| Compound | Symmetry | System | Method | Lattice thermal conductivity (a) [W/(m K)] | Lattice thermal conductivity (b) [W/(m K)] | Lattice thermal conductivity (c) [W/(m K)] |
|---|---|---|---|---|---|---|
| Cr1 Cu1 Ge1 S4 | #74 | at 300 K | r²SCAN | 9.1 | 9.1 | 9.2 |
| Be1 Cr1 Dy3 S7 | #173 | at 600 K | r²SCAN | 0.86 | 0.86 | 1.7 |